First-principles data

Calculations on ilmenite-type LaGaO3 (stress-free) with HSE06 on r²SCAN+rVV10 geometries (remark: not checked against measurements; the ilmenite-type cell is probably only metastable; the ilmenite-type cell's phonons weren't tested) yield a total energy with respect to the perovskite phase of 1039.3 meV per formula unit.
Calculations on ilmenite-type CaHfO3 (stress-free) with r²SCAN+rVV10 (remark: not checked against measurements; the ilmenite-type cell's phonons weren't tested) yield a total energy with respect to the perovskite phase of 200.4 meV per formula unit.
Calculations on the 4-layer hexagonal (4H) form of YAlO3 (unstressed) with HSE06 on r²SCAN+rVV10 geometries (remark: not checked against measurements; the 4H hexagonal cell's phonons weren't tested) yield a total energy with respect to the perovskite phase of 500.0 meV per formula unit.
Calculations on the 4-layer hexagonal (4H) form of CdSnO3 (unstressed) with DFT-PBEsol (remark: not checked against measurements; the 4H hexagonal cell's phonons weren't tested) yield a total energy with respect to the perovskite phase of 276.9 meV per formula unit.
With DFT-PBEsol, we obtain for NdGaO3 ilmenite (unstressed) (remark: not checked against measurements; the ilmenite-type cell's phonons weren't tested) a total energy with respect to the perovskite phase of 953.4 meV per formula unit.
With DFT (LDA), we obtain for PbSnO3 ilmenite (unstressed) (remark: not checked against measurements; the ilmenite-type cell's phonons weren't tested) a total energy with respect to the perovskite phase of -46.9 meV per formula unit.
With DFT (LDA), we obtain for defect-pyrochlore-structured KNbO3 (unstressed) (remark: not checked against measurements; the defect-pyrochlore cell's phonons weren't tested) a total energy with respect to the perovskite phase of 368.0 meV per formula unit.
Calculations on LaAlO3 ilmenite (unstressed) with DFT-PBEsol (remark: not checked against measurements; the ilmenite-type cell is probably only metastable; the ilmenite-type cell's phonons weren't tested) yield a total energy with respect to the perovskite phase of 1449.9 meV per formula unit.
With DFT (LDA), we obtain for NdAlO3 ilmenite (unstressed) (remark: not checked against measurements; the ilmenite-type cell's phonons weren't tested) a total energy with respect to the perovskite phase of 1479.4 meV per formula unit.
With DFT-PBEsol, we obtain for defect-pyrochlore-structured CdZrO3 (unstressed) (remark: not checked against measurements; the defect-pyrochlore cell is probably only metastable; the defect-pyrochlore cell's phonons weren't tested) a total energy with respect to the perovskite phase of 1762.8 meV per formula unit.
With DFT-PBEsol, we obtain for defect-pyrochlore PbHfO3 (stress-free) (remark: not checked against measurements; the defect-pyrochlore cell's phonons weren't tested) a total energy with respect to the perovskite phase of 590.0 meV per formula unit.
With r²SCAN+rVV10, we obtain for defect-pyrochlore-structured RbTaO3 (unstressed) (remark: not checked against measurements; the defect-pyrochlore cell's phonons weren't tested) a total energy with respect to the perovskite phase of 26.6 meV per formula unit.
With DFT-PBEsol, we obtain for LaYO3 ilmenite (unstressed) (remark: not checked against measurements; the ilmenite-type cell's phonons weren't tested) a total energy with respect to the perovskite phase of 177.5 meV per formula unit.
Calculations on AgNbO3 ilmenite (unstressed) with HSE06 on r²SCAN+rVV10 geometries (remark: not checked against measurements; the ilmenite-type cell's phonons weren't tested) yield a total energy with respect to the perovskite phase of -116.6 meV per formula unit.